DFT results

tetragonal (P42/nmc) Hf0.5Zr0.5O2 with Al on 6.25% of the cation sites, Y on 6.25% of the cation sites and compensating vacancies on 3.12% of the O sites, stress-free, one quasi-random Hf14Zr14Al2Y2O62 cell | HSE06 hybrid DFT (remark: not checked against measurements; the tetragonal cell is distorted, and is tetragonal only on average) | theoretical bandgap (counting any defect levels) 5.65 eV